Simulation summary

| formula | space group | system | functional | work function [eV] |
|---|---|---|---|---|
| Ni$_2$In$_3$ | P-3m1 | (11-20) face, film thickness 8.7 Å | HSE06 | 4.36 |